[r2SCAN+rVV10] yttrium-doped Hf0.75Zr0.25O2 in the polar Pca2_1 phase, Y on 12.5% of cation sites with compensating V_O on 3.12% of O sites, no applied stress, one quasirandom Hf21Zr7Y4O62 supercell, single-domain homogeneous reversal by way of the T phase (P4_2/nmc): saddle-point volume per cation site = 33.87 Å3, computed E_gap (at the transition state) = 4.41 eV